DFT results

Crystal & Symmetry & System & Functional & Remark & Result \\
\hline
Ni$_2$Si & Pnma & antimony diffusing interstitially, cell setting with b < a < c & r2SCAN & - & Bader charge of Sb (at the transition state) 0.24 e; magnetic moment of Sb (at the transition state) 0 μB; relaxation volume (at the transition state) 34.0 Å³; shortest Sb-Ni distance (at the transition state) 2.25 Å; shortest Sb-Si distance (at the transition state) 2.45 Å \\
α-Al$_2$O$_3$ & - & nickel dopant on an aluminum site, charge -2, spin 1/2, about C1 symmetry, nucleus: O with 3 Al at 1.78 to 1.87 Å, 2.37 Å from the atom with the most spin & r²SCAN on HSE06 geometries & - & quadrupole coupling eQVzz/h of ¹⁷O 2.92 MHz; net spin on the atom (in its Voronoi cell) 0.005 electrons \\
α-cristobalite SiO2(101) with 4.9 single silanols per nm² & - & band of the O-H stretch of weakly hydrogen-bonded OH bonded to Si (one mode per cell) at the reacting site after the step O-H* + Hf(OiPr)4 → O-Hf(OiPr)3* + iPrOH, 1.6 nm² cell & PBEsol & such values missed their lab check in r2SCAN+rVV10; another conformer than in r2SCAN+rVV10; the product may have lower forms & harmonic wavenumber 3509 cm-1 \\
intermediate in the gas-phase formation of Ta(CH$_3$)Cl$_4$ and Ga(CH$_3$)$_2$Cl from TaCl$_5$ and Ga(CH$_3$)$_3$ via ligand exchange & - & in the singlet state, with the new bonds and those yet to be cleaved & PW6B95-D3(BJ)//ωB97X-D3(BJ) & not checked against measurements & enthalpy at 298 K relative to the separated reactants -51.8 kJ/mol \\